DFT results

At the r²SCAN level, an O atom (bonded to 1 Ga and 2 Zn; 3.24 Å from the defect) at an O vacancy (charge 0; the missing O was bonded to 1 In, 1 Ga and 1 Zn; nearest metals Zn at 1.5 Å, Ga at 1.6 Å, In at 2.5 Å, Ga at 3.1 Å and Ga at 3.1 Å) in non-crystalline In–Ga–Zn oxide with [In]:[Ga]:[Zn] = 1:3:2 (remark: such values missed their lab check; a learned potential made the glass; the sign means little, as η is near 1) shows a C_Q (e²qQ/h) of ¹⁷O of -3.58 MHz and a η (EFG) of 0.96. According to LAK on r²SCAN geometries, an O atom (bonded to 4 In; 3.98 Å from the defect) at an O vacancy holding one H (charge -1; as H on metal; the missing O was bonded to 2 In and 1 Zn; nearest metals In at 1.7 Å, In at 2.1 Å, Zn at 2.1 Å, In at 3.4 Å and In at 3.5 Å) in non-crystalline In–Ga–Zn oxide with [In]:[Ga]:[Zn] = 4:2:3 (remark: such values missed their lab check; a learned potential made the glass; metals trap two of the electrons, and in HSE06 such forms are almost never as stable as charge +1; the sign means little, as η is near 1) has a C_Q (e²qQ/h) of ¹⁷O of 3.09 MHz. At the LAK on r²SCAN geometries level, an O atom (bonded to 2 In and 1 Ga; 3.64 Å from the defect) at interstitial H (charge +1; as a hydroxyl; nearest metals Zn at 2.2 Å, Zn at 2.5 Å, In at 2.6 Å, In at 2.7 Å and Ga at 2.9 Å) in non-crystalline In–Ga–Zn oxide with [In]:[Ga]:[Zn] = 5:1:6 (remark: such values missed their lab check; a learned potential made the glass) shows a C_Q (e²qQ/h) of ¹⁷O of 4.49 MHz. At the r²SCAN level, an O atom (bonded to 1 In and 3 Zn; 3.96 Å from the defect) at an O vacancy (charge 0; the missing O was bonded to 1 In and 3 Zn; nearest metals In at 1.7 Å, Zn at 1.8 Å, Zn at 1.9 Å, Zn at 2.3 Å and Zn at 3.4 Å) in amorphous In-Zn oxide (In:Zn = 1:3) (remark: such values missed their lab check; a learned potential made the glass) shows a C_Q (e²qQ/h) of ¹⁷O of 1.52 MHz and a η (EFG) of 0.41. According to HSE06 on r²SCAN geometries, an O atom (bonded to 1 In, 1 Ga and 2 Zn; 3.54 Å from the defect) at an O vacancy (charge +2; the missing O was bonded to 3 Ga; nearest metals Ga at 2.0 Å, Ga at 2.1 Å, Ga at 2.2 Å, Ga at 2.9 Å and Ga at 3.5 Å) in non-crystalline In–Ga–Zn oxide with [In]:[Ga]:[Zn] = 1:4:1 (remark: such values missed their lab check; a learned potential made the glass; includes a lasting rearrangement of the glass) has a C_Q (e²qQ/h) of ¹⁷O of -2.21 MHz. According to LAK on r²SCAN geometries, an O atom (bonded to 4 Zn; to 1 In and 3 Zn without the defect; 2.07 Å from the defect) at an O vacancy (charge +2; the missing O was bonded to 1 In and 2 Zn; nearest metals Zn at 1.9 Å, Zn at 2.3 Å, In at 2.4 Å, Zn at 3.3 Å and In at 3.3 Å) in melt-quenched amorphous InGaZnO₄ (quench rate 270 K/ps) (remark: such values missed their lab check; a learned potential made the glass) has a C_Q (e²qQ/h) of ¹⁷O of 2.95 MHz. According to HSE06 on r²SCAN geometries, an O atom (bonded to 3 In and 1 Zn; 3.48 Å from the defect) at an O vacancy holding one H (charge +1; as H on metal; the missing O was bonded to 3 In; nearest metals In at 2.1 Å, In at 2.1 Å, In at 2.6 Å, In at 3.3 Å and Zn at 3.5 Å) in non-crystalline In–Ga–Zn oxide with [In]:[Ga]:[Zn] = 2:1:2 (remark: such values missed their lab check; a learned potential made the glass) has a C_Q (e²qQ/h) of ¹⁷O of -3.12 MHz. According to LAK on r²SCAN geometries, an O atom (bonded to 3 Ga; 3.65 Å from the defect) at an O vacancy (charge 0; the missing O was bonded to 3 Ga; nearest metals Ga at 1.4 Å, Ga at 1.5 Å, Ga at 2.3 Å, Ga at 3.2 Å and Ga at 3.6 Å) in amorphous Ga2O3 (remark: such values missed their lab check; a learned potential made the glass) has a C_Q (e²qQ/h) of ¹⁷O of 5.18 MHz. According to LAK on r²SCAN geometries, an O atom (bonded to 3 Zn at 1.89 to 1.91 Å) in a-In-Zn-O (cation ratio In:Zn = 1:2) (quenched structure 2, no defects) (remark: such values missed their lab check; a learned potential made the glass) has a C_Q (e²qQ/h) of ¹⁷O of 3.68 MHz. According to LAK on r²SCAN geometries, an O atom (bonded to 2 In, 1 Ga and 1 Zn; 2.60 Å from the defect) at interstitial H (charge -1; as a hydroxyl; nearest metals In at 2.7 Å, In at 2.8 Å, In at 2.9 Å, Ga at 2.9 Å and Ga at 2.9 Å) in amorphous In-Ga-Zn oxide (In:Ga:Zn = 2:1:1) (remark: such values missed their lab check; a learned potential made the glass; metals trap two of the electrons, and in HSE06 such forms are almost never as stable as charge +1; includes a lasting rearrangement of the glass) has a C_Q (e²qQ/h) of ¹⁷O of -1.21 MHz. At the LAK on r²SCAN geometries level, an O atom (bonded to 2 In and 1 Ga at 1.83 to 2.15 Å) in non-crystalline In–Ga–Zn oxide with [In]:[Ga]:[Zn] = 4:1:1 (quenched structure 4, no defects) (remark: such values missed their lab check; a learned potential made the glass) shows a C_Q (e²qQ/h) of ¹⁷O of 4.58 MHz. At the r²SCAN level, an O atom (bonded to 4 In at 2.16 to 2.28 Å) in In₂O₃ in the amorphous phase (quenched structure 2, no defects) (remark: such values missed their lab check; a learned potential made the glass) shows a C_Q (e²qQ/h) of ¹⁷O of -2.84 MHz and a η (EFG) of 0.69. According to r²SCAN, an O atom (bonded to 1 In, 1 Ga and 1 Zn; 2.97 Å from the defect) at an O vacancy holding one H (charge +1; as H on metal; the missing O was bonded to 1 Ga and 3 Zn; nearest metals Zn at 1.7 Å, Zn at 1.9 Å, Zn at 2.1 Å, Ga at 2.7 Å and In at 3.5 Å) in amorphous In-Ga-Zn oxide (In:Ga:Zn = 1:2:1) (remark: such values missed their lab check; a learned potential made the glass) has a C_Q (e²qQ/h) of ¹⁷O of 5.30 MHz and a η (EFG) of 0.23. According to HSE06 on r²SCAN geometries, an O atom (neighbours Zn at 1.92 Å (which has 4 O), Zn at 1.99 Å (3 O), Zn at 1.99 Å (5 O), Zn at 2.04 Å (4 O); 2.59 Å from the defect) at interstitial H (charge -1; as H on metal; nearest metals Zn at 1.7 Å, Zn at 1.7 Å, Zn at 2.6 Å, Ga at 2.6 Å and Zn at 3.4 Å) in a-Ga-Zn-O (cation ratio Ga:Zn = 1:2) (remark: such values missed their lab check; a learned potential made the glass; usually not the lowest form at this charge) has a C_Q (e²qQ/h) of ¹⁷O of 3.03 MHz and a η (EFG) of 0.40. According to r²SCAN, an O atom (bonded to 1 In, 1 Ga and 1 Zn at 1.82 to 2.08 Å) in non-crystalline In–Ga–Zn oxide with [In]:[Ga]:[Zn] = 3:1:2 (quenched structure 3, no defects) (remark: such values missed their lab check; a learned potential made the glass) has a C_Q (e²qQ/h) of ¹⁷O of 4.86 MHz and a η (EFG) of 0.65. According to r²SCAN, an O atom (bonded to 1 In and 3 Ga at 1.88 to 2.27 Å) in a-In-Ga-O (cation ratio In:Ga = 1:1) (quenched structure 2, no defects) (remark: such values missed their lab check; a learned potential made the glass) has a C_Q (e²qQ/h) of ¹⁷O of -2.81 MHz and a η (EFG) of 0.25. According to r²SCAN, an O atom (bonded to 2 In and 1 Ga; 3.27 Å from the defect) at interstitial H (charge -1; as a hydroxyl; nearest metals Ga at 2.5 Å, In at 2.7 Å, In at 3.0 Å, In at 3.0 Å and In at 3.3 Å) in non-crystalline In–Ga–Zn oxide with [In]:[Ga]:[Zn] = 3:1:1 (remark: such values missed their lab check; a learned potential made the glass; it may ionize in a larger cell; metals trap two of the electrons, and in HSE06 such forms are almost never as stable as charge +1; includes a lasting rearrangement of the glass) has a C_Q (e²qQ/h) of ¹⁷O of -3.30 MHz and a η (EFG) of 0.69. According to LAK on r²SCAN geometries, an O atom (bonded to 4 In; 2.90 Å from the defect) at an O vacancy holding one H (charge +1; as H on metal; the missing O was bonded to 3 In; nearest metals In at 2.0 Å, In at 2.1 Å, In at 2.2 Å, In at 3.7 Å and In at 3.7 Å) in a-In-Ga-O (cation ratio In:Ga = 3:1) (remark: such values missed their lab check; a learned potential made the glass) has a C_Q (e²qQ/h) of ¹⁷O of 3.33 MHz. At the LAK on r²SCAN geometries level, an O atom (bonded to 3 In and 1 Zn; 3.34 Å from the defect) at an O vacancy holding one H (charge +1; as H on metal; the missing O was bonded to 1 In and 3 Zn; nearest metals Zn at 1.7 Å, In at 2.2 Å, Zn at 2.4 Å, Zn at 2.5 Å and In at 3.3 Å) in a-In-Zn-O (cation ratio In:Zn = 1:1) (remark: such values missed their lab check; a learned potential made the glass) shows a C_Q (e²qQ/h) of ¹⁷O of -2.54 MHz. At the r²SCAN level, an O atom (bonded to 1 Ga and 3 Zn at 1.85 to 2.10 Å) (the higher in coupling of 2 such) in amorphous In-Ga-Zn oxide (In:Ga:Zn = 1:1:4) (defect-free, quenched sample 1) (remark: such values missed their lab check; a learned potential made the glass) shows a C_Q (e²qQ/h) of ¹⁷O of 2.33 MHz and a η (EFG) of 0.56. At the LAK on r²SCAN geometries level, an O atom (bonded to 4 In; 2.46 Å from the defect) at interstitial H (charge -1; as H on metal; nearest metals In at 1.9 Å, In at 1.9 Å, In at 3.0 Å, In at 3.1 Å and In at 3.4 Å) in a-In-Zn-O (cation ratio In:Zn = 2:1) (remark: such values missed their lab check; a learned potential made the glass; the structure isn't a minimum in HSE06; usually not the lowest form at this charge) shows a C_Q (e²qQ/h) of ¹⁷O of -1.88 MHz. According to r²SCAN, an O atom (bonded to 2 In and 2 Zn; 3.44 Å from the defect) at an O vacancy (charge 0; the missing O was bonded to 3 In and 1 Zn; nearest metals Zn at 1.6 Å, In at 2.0 Å, In at 2.2 Å, In at 2.4 Å and In at 3.6 Å) in non-crystalline In–Ga–Zn oxide with [In]:[Ga]:[Zn] = 5:1:3 (remark: such values missed their lab check; a learned potential made the glass; it may ionize in a larger cell) has a C_Q (e²qQ/h) of ¹⁷O of 3.09 MHz and a η (EFG) of 0.62. According to r²SCAN, an O atom (bonded to 1 In, 1 Ga and 1 Zn; 3.16 Å from the defect) at interstitial H (charge -1; as a hydroxyl; nearest metals In at 2.5 Å, In at 2.6 Å, In at 2.8 Å, Zn at 2.8 Å and Ga at 3.0 Å) in non-crystalline In–Ga–Zn oxide with [In]:[Ga]:[Zn] = 1:1:2 (remark: such values missed their lab check; a learned potential made the glass; metals trap two of the electrons, and in HSE06 such forms are almost never as stable as charge +1; includes a lasting rearrangement of the glass) has a C_Q (e²qQ/h) of ¹⁷O of 4.89 MHz and a η (EFG) of 0.56. According to r²SCAN, an O atom (bonded to 2 In and 2 Zn; 3.27 Å from the defect) at interstitial H (charge -1; as H on metal; nearest metals In at 1.7 Å, In at 2.2 Å, Zn at 2.3 Å, Zn at 3.4 Å and In at 3.5 Å) in amorphous In-Ga-Zn oxide (In:Ga:Zn = 10:1:1) (remark: such values missed their lab check; a learned potential made the glass; usually not the lowest form at this charge; includes a lasting rearrangement of the glass) has a C_Q (e²qQ/h) of ¹⁷O of -1.55 MHz and a η (EFG) of 0.19.